First-principles data

amorphous indium gallium zinc oxide with an atomic ratio of In:Ga:Zn = 2:1:1, O atom (neighbours In at 2.03 Å (which has 6 O), In at 2.06 Å (5 O), In at 2.16 Å (6 O)), sample 4, generated by quenching, no defect introduced, smeared by 1 eV, energy axis anchored to the peak position measured for ZnO by r2SCAN with half a core hole (remark: such values missed their lab check; a learned potential made the glass) -> O K-edge absorption onset at a cross section of 0.25 Mb 531.11 eV, normalized first moment of the O K-edge XAS spectrum over 528–548 eV 538.33 eV, energy position of peak 1 of 3 in the O K-edge X-ray absorption near-edge structure 533.2 eV, photon energy of O K-edge absorption peak 2 of 3 535.3 eV, position of the 3rd of 3 oxygen K-edge X-ray absorption peaks 538.0 eV